compound & symmetry & functional & remark & ΔHf [eV atom⁻¹] & observed \\
\hline
Zn2SiO4 & I-42d & MS0 & doubtful: it includes the strain energy of another functional's geometry & -2.12 & Zn2SiO4 (R-3): formation enthalpy = -391.3 kcal/mol (298 K) \\
Pb2Pt2SSe3 & P4mm, no. 99 & BEEF-vdW & - & -0.26 & - \\
Sc2CoNiZn2 & Pmma, no. 51 & PBEsol & - & -0.39 & - \\
Pt3PdTe8 & R-3m & LDA & doubtful: it includes the strain energy of another functional's geometry & -0.34 & - \\
AlGaTa2O8 & Cm & TPSS & doubtful: it includes the strain energy of another functional's geometry & -2.71 & - \\
MoWCo3 & Cc & BLYP & doubtful: it includes the strain energy of another functional's geometry & 0.13 & - \\
CoAl2Sn2 & C2/m & SCAN & doubtful: it includes the strain energy of another functional's geometry & -0.02 & - \\
Pb2HfSe4 & I4/mmm, no. 139 & HSE06 & - & -0.76 & - \\
C16H28N2O2Zn & C2, no. 5 & LDA & doubtful: it includes the strain energy of another functional's geometry & -0.29 & - \\
CeZnCd & P-62m & PBEsol & - & -0.19 & - \\
KNaZn3O4 & Cm, no. 8 & PBEsol & - & -1.45 & - \\
Ta2AlSe2 & R-3m, no. 166 & RPA@r2SCAN & - & -0.45 & - \\
Ta3Pt2 & I4/mmm, no. 139 & TM & - & -0.46 & - \\
Fe2CoNi & P-6m2 & MACE-MPA-0 (machine-learned potential) & - & 0.05 & - \\
Mo2GaC & R3m, no. 160 & RPA@r2SCAN & - & -0.15 & - \\
HfPo & P63/mmc, no. 194 & HSE06 & - & -0.12 & - \\
Fe2Co2Ni & R3m, no. 160 & PBEsol & - & 0.05 & - \\
Cu4ReTe3Se & Cm, no. 8 & SOGGA11 & doubtful: it includes the strain energy of another functional's geometry & 0.13 & - \\
NbRh & P2/m & BLYP & doubtful: it includes the strain energy of another functional's geometry & -0.39 & - \\
Sn4PbGe3Se2Te6 & Pm & r2SCAN & doubtful: it includes the strain energy of another functional's geometry & -0.22 & - \\
Mn2PdFe9 & P4/mmm, no. 123 & PBEsol & - & 0.10 & - \\
Ni4PtAl3 & P4/mmm, no. 123 & r2SCAN & - & -0.63 & - \\
Mg4Ni3In & P4/mmm, no. 123 & PET-OMat-S (machine-learned potential) & - & -0.11 & - \\
K3Rb2AuO2Te & P-4m2, no. 115 & HSE06 & - & -1.05 & - \\
PdTi7Ge4 & P-3m1, no. 164 & HSE06 & doubtful: it includes the strain energy of another functional's geometry & -0.60 & - \\
LuIBr & P21/m, no. 11 & vdW-DF-C09 & - & -1.68 & - \\
CsRb2Ag3As2 & R-3m, no. 166 & LAK & doubtful: it includes the strain energy of another functional's geometry & -0.46 & - \\
Zr3W3Ir2 & Pmm2 & PET-MAD-S 1.6 (machine-learned potential) & - & -0.24 & - \\
Al4SbSe3 & I4/mmm & mBEEF & doubtful: it includes the strain energy of another functional's geometry & -0.30 & - \\
In6GaP2Sb5 & R3m, no. 160 & HSE06 & doubtful: it includes the strain energy of another functional's geometry & -0.18 & - \\
Sr3NbFe2S9 & P-3m1, no. 164 & PBEsol & - & -1.07 & - \\
Co3AgCu2 & P3m1 & MACE-MPA-0 (machine-learned potential) & - & 0.22 & - \\